Simulation summary

formula; case; functional; remark; In 1s XPS binding energy shift (initial-state approximation) referenced to the mean of all In sites in the defect-free film [eV]; ΔE_B(In 1s, initial state) with respect to the same site in the defect-free cell [eV]
reduced-density amorphous InGaZnO4 (ρ = 5.53 g cm⁻³); "In atom (bonded to 5 O; 2.61 Å from the defect) at interstitial H (charge +1; as a hydroxyl; nearest metals Zn at 2.5 Å, In at 2.6 Å, Zn at 2.6 Å, Ga at 2.7 Å and Zn at 2.9 Å)"; r2SCAN meta-GGA; "not checked against measurements; a learned potential made the glass; the structure isn't a minimum in HSE06; includes a lasting rearrangement of the glass; without the cell's charged background, about 0.2 eV higher per unit of positive charge; with the core hole its sign may differ"; 0.05; 0.19